Computed values

Compound & System & Method & Remark & log10 of the first-order rate constant for reaction of the adsorbed species, in s⁻¹, at 250 °C \\
\hline
dehydrated surface of amorphous SiO₂ bearing strained, exposed Si centers and 1.4 free OH groups per square nanometer & reaction [C2H6N]* + Ru(EtCp)2 → EtCp* + [C2H6N]Ru(EtCp) (Ru(EtCp)2 = bis(ethylcyclopentadienyl)ruthenium) at a full inhibitor layer of (dimethylamino)trimethylsilane (bound by SiMe3(NMe2) → SiC3H9* + C2H6N*; 0.7 per nm²), 1.45 nm² cell, gas at 10 Pa & transition-state theory on ωB97M-V//r²SCAN+rVV10 & not checked against measurements; a higher saddle may lie on the way; from a constrained structure, not a true saddle; one patch of a glass that a learned potential made; the slab has a lower form; with estimated vibrations & -34.3 \\